DFT results

crystal, symmetry, case, functional, D(E) averaged from about 0.4 eV below to about 0.4 eV above E_F [states/eV per atom]
TiNb3, P4/mmm, -, PBEsol, 1.522
Rh2Ir3, "I4/mmm, #139", "neutral V_Rh center, 25-atom simulation cell", r²SCAN, 1.070
Y5IrZn4, P4/mmm, "neutral Zn-on-Y antisite (site 3 of 3), 40-atom cell", PBEsol, 0.750
Ag2Pd9Pt, "P4/mmm, #123", "Cd_Ag center, 1 out of 4", r2SCAN+SOC, 1.170
Ga2Sc4CN, "P-3m1, #164", "neutral V_Sc center (next to 3 C), 32-atom simulation cell", SG4, 0.620
Zr2Cu2Si2AsP, P4mm, "neutral Cu interstitial, 32-atom cell", PBEsol, 0.247
MoTaS2Te2, -, "W_Ta center in a sheet, 1 out of 6", PBEsol, 0.606
Hf4C3S, R-3m, "neutral O interstitial, 32-atom cell", BLYP, 0.201